Simulation summary

At the DFT-PBEsol level, Er3InN (Pm-3m) (wavelength: 555, thickness: 200) shows a redness a* of 2, a yellowness b* of 2, a chroma C* of 3, a share of sunlight that a flat surface absorbs of 50 %, a transmittance of daylight through a film 200 nm thick of 0.00 % and a width of the hyperbolic range of photon energy of 0.00 eV.